According to RPBE on rescaled rev-vdW-DF2 geometries, one C atom replacing one Si atom 5.3 Å under the Si-terminated (021) face of ZrSi2 (axes c < a < b) (remark: the same calculation in rev-vdW-DF2 missed its lab check on pure metals) has a formation energy of substitutional C at the Si site with respect to CH4(g) − 2 H2(g) and Si(s) of 4.63 eV.
According to RPBE on rescaled rev-vdW-DF2 geometries, Sb in place of one Ir atom 4.4 Å below the Al/Ir-terminated IrAl(110) surface (remark: the same calculation in rev-vdW-DF2 missed its lab check on pure metals) has a substitution energy E_sub with SbH3 gas minus 3/2 H2 as the Sb reservoir and solid Ir as the Ir reservoir of 3.63 eV.
At the BEEF-vdW on rescaled rev-vdW-DF2 geometries level, B in place of one Si atom 3.0 Å below the Co/Si-terminated CoSi(100) surface (remark: the same calculation in rev-vdW-DF2 missed its lab check on pure metals; the clean slab may be magnetic) shows a substitution energy E_sub with BH3 gas minus 3/2 H2 as the B reservoir and solid Si as the Si reservoir of 0.65 eV.
According to r²SCAN+rVV10 on rescaled rev-vdW-DF2 geometries, Ge in place of one Si atom in the top plane of the Si-terminated Mo3Si(110) surface (remark: the same calculation in rev-vdW-DF2 missed its lab check on pure metals) has a substitution energy of Ge for Si relative to bulk Ge and bulk Si of -0.02 eV and a seg. energy (ref. like site at depth 3.2 Å, negative favors this site) of -0.65 eV.
At the rev-vdW-DF2 level, B in place of one Mo atom 4.6 Å below the Mo/Si-terminated tetragonal MoSi2(110) surface (B relaxes off the site) (remark: this method missed its lab check on pure metals; metastable, as the impurity lies lower away from the site) shows a substitution energy E_sub with BH3 gas minus 3/2 H2 as the B reservoir and solid Mo as the Mo reservoir of 4.10 eV.
According to RPBE on r²SCAN geometries, Ni-site Sb in amorphous Zr61Ni39 (site-averaged) (remark: not checked against measurements; a learned potential made the glass; only 2 sites gave a value) has a ΔE_sub, reference: bulk Sb, bulk Ni of -0.29 eV.
At the r²SCAN+rVV10 on rescaled rev-vdW-DF2 geometries level, the Si/Ti-terminated (131) surface of C54-type TiSi2 containing one I-on-Ti point defect 2.8 Å deep (lattice parameters a < b < c, I moves off the lattice site on relaxation) (remark: the same calculation in rev-vdW-DF2 missed its lab check on pure metals; a host atom moved far off its site; metastable, as a structure with a displaced host atom lies over 1 eV lower) shows a substitutional formation energy E_f (μ_I from gaseous HI minus 1/2 H2, μ_Ti from bulk solid Ti) of 6.23 eV.
According to RPBE on rescaled rev-vdW-DF2 geometries, Al-doped Rh(111) (one substitutional Al in the topmost layer) (remark: the same calculation in rev-vdW-DF2 missed its lab check on pure metals) has a substitution energy of Al for Rh relative to bulk Al and bulk Rh of -1.95 eV and a seg. energy (ref. like site at depth 4.3 Å, negative favors this site) of -0.26 eV.
According to RPBE on rescaled rev-vdW-DF2 geometries, Sn in place of one Ir atom in the top plane of the Ir(100) surface (remark: the same calculation in rev-vdW-DF2 missed its lab check on pure metals; the real surface reconstructs, unlike this one) has a substitution energy referenced to solid α-Sn and solid Ir of -1.57 eV and a seg. energy (ref. like site at depth 3.8 Å, negative favors this site) of -2.32 eV.
At the r²SCAN+rVV10 on rescaled rev-vdW-DF2 geometries level, Mg substituting for one Ti atom at a depth of 1.3 Å in Al-terminated Al3Ti(110) (remark: the same calculation in rev-vdW-DF2 missed its lab check on pure metals) shows a substitution energy of Mg for Ti relative to bulk Mg and bulk Ti of 1.69 eV and a seg. energy (ref. like site at depth 4.0 Å, negative favors this site) of 0.04 eV.
According to r²SCAN+rVV10 on rescaled rev-vdW-DF2 geometries, Ag substituting for one Si atom at a depth of 4.4 Å in Si-terminated tetragonal WSi2(112) (remark: the same calculation in rev-vdW-DF2 missed its lab check on pure metals) has a substitution energy of Ag for Si relative to bulk Ag and bulk Si of 3.16 eV.
At the r²SCAN+rVV10 on rescaled rev-vdW-DF2 geometries level, Ta-doped W(100) (one substitutional Ta in the topmost layer) (remark: the same calculation in rev-vdW-DF2 missed its lab check on pure metals; a whole plane shifted sideways, so it may depend on the slab's size) shows a substitution energy of Ta for W relative to bulk Ta and bulk W of -0.76 eV and a seg. energy (ref. like site at depth 4.6 Å, negative favors this site) of -0.46 eV.
According to RPBE on r²SCAN geometries, Ta-site Al in amorphous Ta36Si14N50 (site-averaged) (remark: not checked against measurements; a learned potential made the glass; only 1 site gave a value) has a ΔE_sub, reference: bulk Al, bulk Ta of -0.09 eV.
At the r²SCAN level, W-site In in amorphous WN (site-averaged) (remark: not checked against measurements; a learned potential made the glass) shows a ΔE_sub, reference: bulk In, bulk W of 2.07 eV.
According to r²SCAN+rVV10 on rescaled rev-vdW-DF2 geometries, In substituting for one Ta atom at a depth of 4.0 Å in Al-terminated Al3Ta(110) (remark: the same calculation in rev-vdW-DF2 missed its lab check on pure metals) has a substitution energy E_sub with InH3 gas minus 3/2 H2 as the In reservoir and solid Ta as the Ta reservoir of 0.82 eV.
At the RPBE on rescaled rev-vdW-DF2 geometries level, a substitutional Ag impurity at a lattice site 2.2 Å beneath the (110) surface of Nb (remark: the same calculation in rev-vdW-DF2 missed its lab check on pure metals) shows a substitution energy of Ag for Nb relative to bulk Ag and bulk Nb of 1.10 eV and a seg. energy (ref. like site at depth 4.6 Å, negative favors this site) of 0.53 eV.
According to r²SCAN+rVV10 on rescaled rev-vdW-DF2 geometries, one W atom replacing one Si atom 3.1 Å under the Si-terminated (011) face of PtSi (off-site relaxation of W, indices for a cell with b < a < c) (remark: the same calculation in rev-vdW-DF2 missed its lab check on pure metals; a host atom moved far off its site) has a substitution energy of W for Si relative to bulk W and bulk Si of 3.18 eV and a seg. energy (ref. like site at depth 5.1 Å, negative favors this site) of -0.64 eV.
According to RPBE on rescaled rev-vdW-DF2 geometries, O_Cu in CuAl2(001) (θ phase, Al-terminated, site depth 1.0 Å) (relaxed O position: off-site) (remark: the same calculation in rev-vdW-DF2 missed its lab check on pure metals) has a substitutional formation energy E_f (μ_O from gaseous H2O minus H2, μ_Cu from bulk solid Cu) of -0.65 eV.
At the RPBE on rescaled rev-vdW-DF2 geometries level, a single Ta-for-Ti substitution 1.3 Å under the Al-terminated (110) face of γ-phase TiAl (hkl relative to the axes of the 4-atom unit cell) (remark: the same calculation in rev-vdW-DF2 missed its lab check on pure metals) shows a substitution energy of Ta for Ti relative to bulk Ta and bulk Ti of 0.34 eV and a seg. energy (ref. like site at depth 4.2 Å, negative favors this site) of 0.07 eV.
At the RPBE on rescaled rev-vdW-DF2 geometries level, Ag in place of one Co atom 4.1 Å below the Al/Co-terminated CoAl(110) surface (remark: the same calculation in rev-vdW-DF2 missed its lab check on pure metals) shows an Ag-on-Co substitutional formation energy E_form with chemical potentials from the elemental solids (Co ferromagnetic) of 1.96 eV.
According to r²SCAN+rVV10 on rescaled rev-vdW-DF2 geometries, one W atom filling a single Ti vacancy 5.1 Å beneath the Si/Ti-terminated (0001) facet of Ti5Si3 (remark: the same calculation in rev-vdW-DF2 missed its lab check on pure metals; the slab may have a lower magnetic state) has a substitution energy of W for Ti relative to bulk W and bulk Ti of 1.12 eV.
At the BEEF-vdW on rescaled rev-vdW-DF2 geometries level, a substitutional P impurity at a lattice site 4.4 Å beneath the (110) surface of Mo (remark: the same calculation in rev-vdW-DF2 missed its lab check on pure metals) shows a substitution energy E_sub with PH3 gas minus 3/2 H2 as the P reservoir and solid Mo as the Mo reservoir of -0.05 eV.
According to rev-vdW-DF2, one Mg atom replacing one Si atom 6.1 Å under the Si-terminated (111) face of CoSi2 (remark: this method missed its lab check on pure metals; the thin clean slab is slightly more stable with its upper planes slid) has a substitution energy of Mg for Si relative to bulk Mg and bulk Si of 1.17 eV.
At the rev-vdW-DF2 level, a single As-for-Ni substitution (site depth 4.4 Å) in Ni-terminated δ-Ni2Si(100) (b < a < c setting) (remark: this method missed its lab check on pure metals; the clean slab may be magnetic) shows a reaction energy for substituting As for Ni, consuming AsH3(g) and releasing 3/2 H2(g) and ferromagnetic Ni(s) of 1.89 eV.